Computed values

[hybrid DFT (HSE06)] Li3Na3TePo2 (Imm2): calculated smallest direct gap = 2.518 eV